Computed values

formula, space group, system, theory, remark, result
zinc-blende indium phosphide, "F-43m, no. 216", As dopant on an In site, DD-RSH-CAM, -, zero phonon line (electron capture at charge +2) 0.78 eV; relaxation energy (electron capture at charge +2) 0.23 eV; mean phonon energy (electron capture at charge +2) 31 meV; lower bound on the Huang Rhys factor (electron capture at charge +2) 7.4; classical barrier to nonradiative capture (electron capture at charge +2) 0.32 eV; emission peak if radiative (electron capture at charge +2) 0.55 eV
alpha-quartz SiO2, P3221, Ce on Si's site, DD-RSH-CAM, not checked against measurements, zero phonon line (hole capture at charge -1) 6.87 eV; relaxation energy (hole capture at charge -1) 1.51 eV; mean phonon energy (hole capture at charge -1) 94 meV; lower bound on the Huang Rhys factor (hole capture at charge -1) 16.0; classical barrier to nonradiative capture (hole capture at charge -1) 4.78 eV; emission peak if radiative (hole capture at charge -1) 5.37 eV
B-tantalum pentoxide, -, Ag dopant on a Ta site, HSE06, -, zero phonon line (electron capture at charge -2) 2.83 eV; relaxation energy (electron capture at charge -2) 0.98 eV; mean phonon energy (electron capture at charge -2) 77 meV; lower bound on the Huang Rhys factor (electron capture at charge -2) 12.7; classical barrier to nonradiative capture (electron capture at charge -2) 0.87 eV; emission peak if radiative (electron capture at charge -2) 1.85 eV
CaF2, Fm-3m, Zr on Ca's site, r²SCAN with HSE06 band edges, -, zero phonon line (hole capture at charge +1) 6.10 eV; relaxation energy (hole capture at charge +1) 1.48 eV; mean phonon energy (hole capture at charge +1) 56 meV; lower bound on the Huang Rhys factor (hole capture at charge +1) 26.6; classical barrier to nonradiative capture (hole capture at charge +1) 3.61 eV; emission width at 300 K (hole capture at charge +1) 0.76 eV